Calculated properties

At the DFT (PBEsol) level, BaCoSi₂ (space group Pmmn, orthorhombic) shows a density of states within about 0.2 eV of the Fermi level of 0.533 states/eV per atom, a shear modulus (Hill average) of 32.36 GPa, a Young's modulus (Hill average) of 85.19 GPa, a Poisson's ratio (Hill average) of 0.316, a longitudinal speed of sound in a polycrystal of 4.752 km/s and a transverse speed of sound in a polycrystal of 2.463 km/s. According to SevenNet-0 (machine-learned potential), Pt_Au in Nb₃Au₂ (space group I4/mmm, tetragonal) (substituted fraction x = 1/10) has a substitution energy of -0.6 eV. According to SevenNet-0 (machine-learned potential), MgZr3Ir2NiAlGa (space group Pm) has a transverse speed of sound in a polycrystal of 1.487 km/s and an elastic Debye temperature of 193.5 K. According to hybrid DFT (HSE06), neutral Y_Sr in SrY₃In₄ (space group P4/mmm, tetragonal) (32-atom simulation cell) has a density of states within about 0.4 eV of the Fermi level of 0.473 states/eV per atom. Measurements on MnRu2Ga (Fm-3m) find a = 5.992 Å (L21, 298 K). According to DFT (r2SCAN), Heusler MnRu₂Ga (space group Fm3̄m, cubic) (remark: not the ground state) has a lattice constant a of 5.961 Å, a density of 10.25 g/cm³, a mean distance to the nearest neighbour of 2.581 Å and a shortest distance between two atoms of 2.581 Å. At the hybrid DFT (HSE06) level, Mo₄C₃Si (space group Pmm2, orthorhombic) shows a density of states within about 0.4 eV of the Fermi level of 0.268 states/eV per atom. According to DFT (PBEsol), Ti substituting for Ta in TaO2F (space group Imma) (1 in 8) (remark: doubtful) has a substitution energy of 2.1 eV. According to TASK, MgYPd₂ (space group P4/mmm, tetragonal) has a density of states within about 0.2 eV of the Fermi level of 0.333 states/eV per atom and a mean Fermi velocity of 8.076 10⁵ m/s. According to vdW-DF-cx, an ultrathin sheet of tungsten(IV) telluride (space group P6̄m2, hexagonal) (thickness 1 layer) has an electron affinity of 3.6 eV. According to hybrid DFT (HSE06), ordered In₀.₅Al₀.₅P₀.₆₂₅Sb₀.₃₇₅ (space group Pm, monoclinic) has a theoretical widest gap near the Fermi level of 0.852 eV and a theoretical gap between filled and empty levels of 0.852 eV. At the N12 level, neutral Vac_Cl in RbCdIrCl₆ (space group P312, trigonal) (27-atom simulation cell) shows a net spin moment of the cell of 1 μB and a largest spin moment on one atom of 0.684 μB. According to DFT (LDA), Br substituting for S (next to 3 Cd and 1 Mg) in MgCdSSe (space group Pm) (1 in 8) (remark: doubtful: it includes the strain energy of another functional's geometry) has a substitution energy of 0.8 eV. At the DFT (r2SCAN) level, Hg_In in ordered CuIn₀.₅Al₀.₅Te₂ (space group I4̄, tetragonal) (substituted fraction x = 1/5) (remark: doubtful) shows a substitution energy of 0.9 eV. At the DFT (PBEsol) level, Sr_Gd in Gd₄Sb₃ (space group I4̄3d, cubic) (substituted fraction x = 1/16) shows a lattice constant a of 9.219 Å, a mean distance from the doped site to its 9 nearest neighbours of 3.351 Å and a change in volume per atom of 1.255 %. According to DFT (r2SCAN), Ge substituting for Si (site 1 of 3) in Co2Ni3Si10 (space group I4/mmm) (10% Ge) has a lattice constant a of 3.794 Å, a lattice constant c of 26.88 Å, a mean distance from the doped site to its 10 nearest neighbours of 2.567 Å and a change in volume per atom of 1.702 %. According to SOGGA, TaNbWVS₈ (space group Pmm2, orthorhombic) (remark: doubtful: it includes the strain energy of another functional's geometry) has an energy of formation of -1.0 eV/atom.